[DFT-HSE06] MnThBr6 [P-31m, No. 162]: computed VBM–CBM gap = 3.90 eV
[r2SCAN+U] FrMoF6 [Immm]: local magnetic moment on Mo = 0.53 Bohr magnetons
[r2SCAN+rVV10 shifted to the HSE06 gap] K2MgCdSb2 [P-4m2, No. 115]: computed optical absorption onset relative to E_g = 0.16 eV, absorption threshold for vertical transitions at α = 10 μm⁻¹ = 2.54 eV, α at 589 nm (direct transitions only) = 4.3 per μm, η_max of an ideal 0.5 μm thick solar cell (direct transitions only) = 25.8 %
[DFT-r2SCAN] PbZn(SeO4)2 [R-3, No. 148]: energy above hull (E_hull) = 40 meV/atom, E_coh = 3.67 eV per atom, ρ = 5.97 g/cm³, ΔH_f (incl. SOC) = -0.966 eV per atom
[DFT-HSE06] ZnInON [Pca21, No. 29]: computed direct gap E_g^dir = 1.34 eV, computed E_gap with SO coupling = 1.33 eV
[r2SCAN shifted to the HSE06 gap] barium gallate (BaGa2O4) [P6322, No. 182]: absorption threshold for vertical transitions at α = 1 μm⁻¹ = 4.85 eV, computed optical absorption onset relative to E_g = 0.04 eV, absorption threshold for vertical transitions at α = 10 μm⁻¹ = 5.51 eV, α at 589 nm (direct transitions only) = 0.00 per μm, η_max of an ideal 0.5 μm thick solar cell (direct transitions only) = 0.0 %
[DFT-r2SCAN] Sr2Ir3ZnSi4 [P-4m2, No. 115]: ε_2 at 0.5 eV excluding the intraband (Drude) term = 79, ε_2 at 0.75 eV excluding the intraband (Drude) term = 54, ε_2 at 1 eV excluding the intraband (Drude) term = 42, ε_2 at 1.25 eV excluding the intraband (Drude) term = 28, ε_2 at 1.5 eV excluding the intraband (Drude) term = 24, ε_2 at 2 eV excluding the intraband (Drude) term = 9.7
[r2SCAN + spin-orbit coupling] Na5OI2Br [Immm]: r2SCAN E_g w/ SOC = 2.82 eV
[DFT-r2SCAN] Na2Y2SnS6 [C2/m, No. 12]: shortest Sn–S distance = 2.55 Å, shortest Y–S distance = 2.73 Å, shortest Na–S distance = 2.86 Å
[DFT-HSE06] YCoRu [Imma, No. 74]: computed VBM–CBM gap = 0.00 eV
[r2SCAN+U] Ce2PuO4Te [P4/mmm]: number of electrons in occupied 5d states per Ce atom = 1.4, band center ε_5d − E_F of occupied Ce states = -4.28 eV, number of electrons in occupied 4f states per Ce atom = 1.1, band center ε_4f − E_F of occupied Ce states = -0.75 eV, number of electrons in occupied 6d states per Pu atom = 1.3, band center ε_6d − E_F of occupied Pu states = -5.03 eV
[DFT-r2SCAN] Nb2VB6 [P6/mmm]: real part of the dielectric function at 633 nm = -10, Im(ε) at 633 nm = 18